Simulation summary

Task: estimate the rev-vdW-DF2 result for I adsorbed on the Si-terminated (112) surface of tetragonal WSi2 with 12.9 preadsorbed O atoms per nm² (A = 1.24 nm²) (remark: the surface itself rearranges; may include a further rebuilding of the surface).
Answer: nearest-neighbour I_ads–Si_surf distance 2.51 Å

Q: What does rev-vdW-DF2 give for the I adatom on F-precovered, Si-terminated NbSi2(10-12) (16.3 F/nm²) (A = 1.53 nm²) (remark: the surface itself rearranges; the layer rearranges into a higher form than its reference, and a lower one may exist; the layer has a lower arrangement that the search missed; may include a further rebuilding of the surface)?
A: The nearest-neighbour I_ads–Si_surf distance is 2.46 Å.